reaction IrCp(CO)2* + O* → IrCp(CO)* + CO2* on Ir(211) precovered with 7.7 O per nm², surface cell area 1.82 nm² | rev-vdW-DF2 (remark: the barrier may be too low, as DFT didn't follow the whole path; DFT didn't follow the whole path) | Ir-C bond length in the transition state (breaking bond) 2.13 angstrom | TS C···O distance (bond formation) 1.58 angstrom | ν‡ (magnitude of the imaginary frequency, fixed slab) 217 1/cm | net adsorbate charge at the transition state from Bader analysis -0.44 e | zero-point energy contribution to the forward activation barrier -0.04 eV
IrAl in #221, Nb diffusing by the vacancy mechanism, on the Ir sublattice, in a pair with one Ir vacancy | PBEsol on r2SCAN geometries | local magnetic moment on Nb in the transition state 0 Bohr magnetons
bare WC(0001), ending in W, ordered monolayer of the phosphonic acid C8H19O3P (R-PO(OH)2 → RPO3H* + ½ H2, R = octyl), 3.9 molecules per nm², 2 per cell | optB88-vdW on rev-vdW-DF2 geometries (remark: not checked against measurements; noisy by about 0.05 eV) | bare-surface work function Φ0 5.10 eV
I* on Rh(111) with 3.0 pre-adsorbed PF3* per nm², surface cell area 1.01 nm² | optB88-vdW//rev-vdW-DF2 (remark: the same calculation in rev-vdW-DF2 missed its lab check on clean surfaces) | adsorption energy E_ads (negative = bound) -3.31 eV | adsorption energy difference from the bare surface (positive if weaker) 0.00 eV
a-InGaZnO4 (6.9 OH/nm²), band of the bend of OH bonded to Ga (the lower in wavenumber of 2 such; one mode per cell) at the reacting site after the step O-ZrCl3* + H2O → O-ZrCl2(OH)* + HCl (earlier: ZrCl4 binds at O-H and loses Cl as HCl), cell area 1.2 nm² | r2SCAN+rVV10 (remark: not checked against measurements; one small patch, and a learned potential made the glass; other bonds also changed, which the equation doesn't show; the product may have lower forms) | IR intensity per cell with the field normal to the surface 11 km/mol
the product complex of the gas-phase protolysis HfH3(CH3O) + H2 → HfH4 + CH3OH, singlet | PBE0-D3(BJ)//ωB97X-D3(BJ) (remark: not checked against measurements) | 298 K enthalpy referenced to the isolated reactants 134.8 kJ/mol
Ga vacancy near the pseudomorphic Al0.5Ga0.5N/GaN(0001) interface, 6.2 Å deep in GaN from interface 1, the Ga-polar (0001) face of GaN in contact with Al0.5Ga0.5N, 4-fold N coordinated | HSE06 (remark: one site in one model; this method missed its lab check) | Franck–Condon (vertical) charge transition level, 0 → -1, above the GaN valence band edge 1.84 eV | E_rel (q: 0 → -1, after the vertical transition) 0.45 eV | Franck–Condon (vertical) charge transition level, -1 → 0, above the GaN valence band edge 0.91 eV | E_rel (q: -1 → 0, after the vertical transition) 0.48 eV | ΔQ between the relaxed geometries of charge states 0 and -1 1.7 amu^½ Å
Si on Se's site in free-standing monolayer 1T-SnSe2 | HSE06 (remark: the same atoms are lower as another defect; such values missed their lab check) | (+/2+) double donor level above the valence band 0.62 eV | (+/2+) double donor level below the conduction band 0.90 eV | Fermi-level position of the +2/+1 charge-state transition, with the vacuum level as zero -5.96 eV | (0/+) donor level above the valence band 0.87 eV | (0/+) donor level below the conduction band 0.65 eV | Fermi-level position of the +1/0 charge-state transition, with the vacuum level as zero -5.71 eV
thermally activated ALD of MoSi2 on the silicon-terminated (10-11) plane of its hexagonal form, dosing MoCl4 and then SiH2I2, doses: 10 Pa for 2 s then 100 Pa for 10 s, with 5 s purges | a mean-field microkinetic model on r2SCAN+rVV10//rev-vdW-DF2 (worse than guessing on published processes) (remark: this model missed its lab check; some by-products' volatility is assumed; saturation is unsure, as dense layers rebuild the surface; self-limited growth, off the film's composition; the amount may depend on the film's assumed reach) | net Mo deposition per ALD cycle at 400 °C 4.9 atoms/nm² | net Si deposition per ALD cycle at 400 °C 5.7 atoms/nm²
cleavage by aqueous H3PO4 of the Ge–N bond in a GeF3-NHGe(OH)3 cluster modeling the oxidized surface of germanium nitride, associative attack at 1 molar etchant, with 3 more water molecules included explicitly | ωB97M-V/SMD//B3LYP-D4 (remark: this method missed its lab check) | maximum Gibbs energy rise from the reactants or any minimum to a later transition state at 25 °C 61.2 kJ/mol | log10 of the per-bond transition state theory rate in s⁻¹ at 25 °C in 1 M etchant 2.1
Si3H8 on NiSi(111) with mixed Ni/Si termination and a Me-amd precoverage of 1.9 per nm², 1.54 nm² cell, Me-amd: N,N'-dimethylacetamidinate | rev-vdW-DF2 (remark: this method missed its lab check on clean surfaces; the layer rearranges into a higher form than its reference, and a lower one may exist; an adsorbed state may be short-lived; it may split as it lands; the search may have missed a lower arrangement of the layer; the clean surface's cell may differ in width) | adsorption energy difference from the bare surface (positive if weaker) 0.11 eV
bare Ta(110) slab, C atom (in CH3; bonded to 3 H, and to 3 Ta of the surface; one of 2 alike) of reacted GaMe3 (split into CH3Ga (on Ta) and 2 × CH3 (on Ta)), surface concentration Γ = 0.81 nm⁻² | PBEsol ΔSCF on r2SCAN+rVV10 geometries (remark: its lab check passed, but had no case like this; other products may be lower) | BE(C 1s) relative to the Fermi edge with single-line experimental calibration 284.37 eV
m-hafnium(IV) oxide, S_O–W_Hf pair, charge 0, spin 1, on the O site with 3 Hf at a mean 2.08 Å, about C1 symmetry, nucleus: Hf with 7 O at 2.04 to 2.26 Å, 3.35 Å from the atom with the most spin | PBEsol on HSE06 geometries | net unpaired spin inside the atomic Voronoi polyhedron 0.010 electrons
low quartz (silicon(IV) oxide), Ga_Si–Cu_i pair, charge -1, spin 1/2, about C1 symmetry, nucleus: O with 2 Si at 1.60 to 1.64 Å, 3.24 Å from the atom with the most spin | HSE06 (remark: this charge is never the stable one) | ¹⁷O A-tensor eigenvalue of smallest magnitude -21.1 MHz | intermediate-magnitude principal value of the ¹⁷O hyperfine tensor -21.3 MHz | oxygen-17 hyperfine interaction tensor eigenvalue farthest from zero -36.5 MHz | core-polarisation term of the isotropic ¹⁷O HFCC 3.56 MHz
Pt(MeCp)Me3 adsorbed on bare Al(111), coverage 0.91 per nm², reacted: split into PtC3H9 (on Al) and C6H7 (on Al), 5 Pt-C bonds opened | vdW-DF2 (remark: the same calculation in r2SCAN+rVV10 missed its lab check; other products may be lower) | reactive adsorption energy from the gas (negative if exothermic) -2.25 eV
non-crystalline In-Zn oxide of metal composition In:Zn = 1:2, O atom (neighbours Zn at 1.88 Å (which has 3 O), Zn at 1.99 Å (4 O), Zn at 2.14 Å (4 O), In at 2.20 Å (6 O); 3.05 Å from the defect) at an O vacancy (charge +2; the missing O was bonded to 4 Zn; nearest metals Zn at 2.0 Å, Zn at 2.1 Å, Zn at 2.3 Å, Zn at 2.5 Å and Zn at 3.5 Å) | r²SCAN (remark: such values missed their lab check; a learned potential made the glass; includes a lasting rearrangement of the glass) | ¹⁷O quadrupole coupling C_Q (eQV_zz/h) -1.82 MHz | asymmetry parameter of the nuclear quadrupole interaction 0.70
the reaction SiH3N(CH3)2* → N(CH3)2* + SiH3* on Si-terminated C54-TiSi2(111) precovered with 10.3 Cl per nm², 1.36 nm² cell | harmonic transition-state theory on optB88-vdW//rev-vdW-DF2 (remark: the same calculation in rev-vdW-DF2 missed its lab check on clean surfaces' barriers; the layer has a lower arrangement that the search missed; the barrier may be too high, as the path starts above the reactants' lowest state; the surface itself rearranges; counts from the reactant's rearranged layer; the top may be too high, as its layer is in a higher form than the reactant's; may include a further rebuilding of the surface; DFT didn't follow the whole path; may be too fast, as any rise to the separated fragments isn't counted) | log10 γ (reaction probability per gas-phase collision with the surface, no blocking by the layer, 300 °C) -25.5
HfZrO4 in Pc, La on Zr's site next to a vacancy of O, polar orthorhombic phase, Hf and Zr in alternate (001) planes, charge +1, on the O site with 2 Zr at 2.04 to 2.16 Å and 1 Hf at 2.13 Å | r²SCAN | net atomic charge from Bader analysis for one O atom 2.4 Å from the center of the defect -1.31 e | net atomic charge from Bader analysis for one O atom 2.5 Å from the center of the defect -1.36 e | net atomic charge from Bader analysis for one O atom 2.6 Å from the center of the defect -1.33 e | net atomic charge from Bader analysis for one O atom 2.7 Å from the center of the defect -1.30 e | avg. Bader charge (2 O sites, 2.8 Å from defect center) -1.33 e | avg. Bader charge (2 O sites, 3.0 Å from defect center) -1.33 e
ordered Sc0.125Al0.875N in #8, B_N defect, ordered compound, not a random alloy, Wyckoff site 2a, 4 × Al at d_avg = 1.94 Å | HSE06 | shortest B–N bond length, q = +6 1.45 angstrom | boron displacement from the lattice site in the +6 charge state 2.30 angstrom | shortest B–N bond length, q = +5 1.46 angstrom | boron displacement from the lattice site in the +5 charge state 2.27 angstrom | boron displacement from the lattice site in the +4 charge state 2.21 angstrom
amorphous In-Ga oxide (In:Ga = 3:1), O atom (bonded to 4 In; 3.57 Å from the defect) at interstitial H (charge -1; as H on metal; nearest metals In at 1.8 Å, Ga at 2.1 Å, In at 2.7 Å, In at 2.9 Å and In at 3.3 Å) | LAK on r2SCAN geometries (remark: such values missed their lab check; a learned potential made the glass; usually not the lowest form at this charge; the sign means little, as η is near 1) | ¹⁷O quadrupole coupling C_Q (eQV_zz/h) 2.28 MHz
non-crystalline In-Ga oxide of metal composition In:Ga = 2:1, Ga atom (neighbours O at 1.80, 1.80, 1.86 and 1.88 Å; nearest metal In at 2.91 Å; 2.94 Å from the defect) at an O vacancy (charge +2; the missing O was bonded to 1 In and 2 Ga; nearest metals Ga at 2.6 Å, In at 2.7 Å, In at 2.9 Å, Ga at 2.9 Å and Ga at 3.5 Å) | HSE06 ΔSCF on r2SCAN geometries (remark: not checked against measurements; a learned potential made the glass; includes a lasting rearrangement of the glass; without the cell's charged background, about 0.2 eV higher per unit of positive charge) | Ga 2p chemical shift in binding energy, referenced to the average of all Ga sites in the defect-free film -0.19 eV
Si(100)(2×1) with two F atoms per dimer (one on each Si), etch step (*Si)2(*SiF)SiF + F2(g) → (*Si)2SiF2 + *SiF2 (F2 breaking the Si-Si dimer bond; doped with As; As in place of a subsurface Si, two bonds from the site), 1.18 nm² surface cell | r2SCAN+rVV10 (remark: a state is metallic, and so sensitive to the k-mesh; its k-points omit Γ, so the gap may be too wide) | calculated gap between the highest occupied and lowest unoccupied levels of the thin slab before reaction, including surface states 0.00 eV
amorphous Ga-Zn oxide (Ga:Zn = 5:1), O atom (bonded to 3 Ga; 2.75 Å from the defect) at an O vacancy holding two H (charge +2; as one H on metal and a hydroxyl; the missing O was bonded to 3 Ga; nearest metals Ga at 1.8 Å, Ga at 2.0 Å, Ga at 2.2 Å, Ga at 3.1 Å and Zn at 3.6 Å) | HSE06 on r2SCAN geometries (remark: such values missed their lab check; a learned potential made the glass) | ¹⁷O quadrupole coupling C_Q (eQV_zz/h) 5.54 MHz
intermediate of the gas-phase oxidative addition Rh(hfac)(CO) + HCl → RhH(hfac)Cl(CO), singlet, with both the old and the new bonds; hfac: hexafluoroacetylacetonate | r2SCAN-D4//ωB97X-D3(BJ) (remark: not checked against measurements) | 298 K enthalpy referenced to the isolated reactants -94.0 kJ/mol